DFT results

We ran r2SCAN+rVV10 on the reaction O-H* + (O)2Ti(OiPr)2* → (O)3Ti(OiPr)* + iPrOH (later ligand exchange; following O-H* + Ti(OiPr)4 → O-Ti(OiPr)3* + iPrOH and then O-H* + O-Ti(OiPr)3* → (O)2Ti(OiPr)2* + iPrOH; the grafted Ti is bonded to two O and one OH of the surface) on hydroxylated α-Al<sub>2</sub>O<sub>3</sub>(0001) surface bearing 15.3 bridging OH per nm² (1.37 nm² cell) and found that its TS bond length of the new H-O bond is 1.15 Å, its saddle-point distance R(O···H) of the bond broken in the reaction is 1.28 Å, its saddle-point distance R(Ti···O) of the bond broken in the reaction is 2.10 Å and its lower bound on the imaginary barrier frequency ω‡ is 714 cm^-1.